Crystal & Case & Theory & Remark & f_res,min from the phonon scattering phase shifts, sharp or broad resonance [THz] \\
\hline
4H-SiC & Ag_Si, polytype 4H, site Si(h), charge state 0, 3 unpaired e⁻ & PBEsol (partly with r2SCAN force constants) + T-matrix & not checked against measurements; leaves out scattering by the defect's spin or reorientation; from a small supercell, whose images affect the defect strongly & 3.7 \\